First-principles data

compound & symmetry & functional & remark & result \\
\hline
V7Ru & #139 & MVS & - & electronic density of states near the Fermi level (within about 0.2 eV) 1.062 states/eV per atom \\
C7H3F2As & #11 & HSE12s & doubtful & reciprocal of the direction-averaged inverse hole effective mass 2.976 m_e \\
ZnN & #216 & SevenNet-0 (machine-learned potential) & - & volume 12.1 Å³ per atom \\
Ca2WTiO6 & C2/m & HISS & - & electronic density of states near the Fermi level (within about 0.2 eV) 0.292 states/eV per atom \\